{"formula": "Cd2HgS2Te(11-20) surface", "sg": "P3m1", "case": "thickness t = 6.4 Å", "xc": "DFT (PBEsol)", "EA [eV]": 4.28}
{"formula": "ordered Mg0.75Zn0.25O", "case": "(100) surface slab, film thickness ~8 Å", "xc": "HSE06@PBE", "EA [eV]": 2.24}